{"formula": "bare Mo(110)", "case": "pentakis(dimethylamido)tantalum adsorbed, 1.12 nm² cell", "xc": "r²SCAN+rVV10", "remark": "the adsorbed molecule has a nearly broken bond", "change in surface dipole moment per simulation cell upon adsorption (positive when its positive end faces outward) [e Å]": 1.01, "work function change upon adsorption [eV]": -1.69, "zero-point energy correction to the adsorption energy [eV]": -0.10, "entropy of adsorption in the harmonic approximation at 250 °C and 1 bar [J/(mol K)]": -277}
{"formula": "amorphous Al2O3 with 7.2 OH per nm²", "case": "H2 adsorbed on a full inhibitor layer of chlorotrimethylsilane (bound by SiMe3Cl + H* → SiC3H9* + HCl; 2.7 per nm²), 1.11 nm² cell", "xc": "r²SCAN+rVV10", "remark": "one patch of a glass that a learned potential made; the slab has a lower form", "change in surface dipole moment per simulation cell upon adsorption (positive when its positive end faces outward) [e Å]": -0.01, "zero-point energy correction to the adsorption energy [eV]": 0.09, "entropy of adsorption in the harmonic approximation at 250 °C and 1 bar [J/(mol K)]": -95}
{"formula": "methylated amorphous SiO2 (a model of SiOCH), with 2.8 Si-CH3 and 1.4 OH per nm²", "case": "HfCl4 adsorbed, 1.45 nm² cell", "xc": "r²SCAN+rVV10", "remark": "one patch of a glass that a learned potential made; the slab may have a lower form", "change in surface dipole moment per simulation cell upon adsorption (positive when its positive end faces outward) [e Å]": -0.83, "zero-point energy correction to the adsorption energy [eV]": 0.01, "entropy of adsorption in the harmonic approximation at 250 °C and 1 bar [J/(mol K)]": -170}
{"formula": "NH₂/NH-terminated amorphous Si₃N₄ (4.3 NH₂/nm², 4.3 NH/nm²)", "case": "GeCl4 adsorbed, 1.16 nm² supercell", "xc": "r²SCAN+rVV10", "remark": "includes a surface proton's move; one patch of a glass that a learned potential made; the slab has a lower form", "change in surface dipole moment per simulation cell upon adsorption (positive when its positive end faces outward) [e Å]": -1.14, "zero-point energy correction to the adsorption energy [eV]": 0.08, "entropy of adsorption in the harmonic approximation at 250 °C and 1 bar [J/(mol K)]": -172}
{"formula": "bare Ru(0001)", "case": "trimethylamine adsorbed, 1.01 nm² cell", "xc": "r²SCAN+rVV10", "change in surface dipole moment per simulation cell upon adsorption (positive when its positive end faces outward) [e Å]": 0.68, "work function change upon adsorption [eV]": -1.23, "zero-point energy correction to the adsorption energy [eV]": 0.04, "entropy of adsorption in the harmonic approximation at 250 °C and 1 bar [J/(mol K)]": -167}
{"formula": "clean copper (111) surface", "case": "1-octanethiol adsorbed, 1.48 nm² supercell", "xc": "r²SCAN+rVV10", "change in surface dipole moment per simulation cell upon adsorption (positive when its positive end faces outward) [e Å]": 0.73, "work function change upon adsorption [eV]": -0.90, "zero-point energy correction to the adsorption energy [eV]": -0.04, "entropy of adsorption in the harmonic approximation at 250 °C and 1 bar [J/(mol K)]": -211}
{"formula": "TiN(111) fully covered by F atoms sitting where the next N layer would be", "case": "MoF6 adsorbed, 0.93 nm² supercell", "xc": "r²SCAN+rVV10", "remark": "includes a rearrangement of the surface", "change in surface dipole moment per simulation cell upon adsorption (positive when its positive end faces outward) [e Å]": -0.83, "work function change upon adsorption [eV]": 1.61, "zero-point energy correction to the adsorption energy [eV]": -0.01, "entropy of adsorption in the harmonic approximation at 250 °C and 1 bar [J/(mol K)]": -152}
{"formula": "monoclinic ZrO₂(1̄11), hydroxylated (4.5 bridging OH per nm²)", "case": "bis(cyclopentadienyl)ruthenium adsorbed, 1.33 nm² supercell", "xc": "r²SCAN+rVV10", "change in surface dipole moment per simulation cell upon adsorption (positive when its positive end faces outward) [e Å]": 0.34, "zero-point energy correction to the adsorption energy [eV]": 0.04, "entropy of adsorption in the harmonic approximation at 250 °C and 1 bar [J/(mol K)]": -166}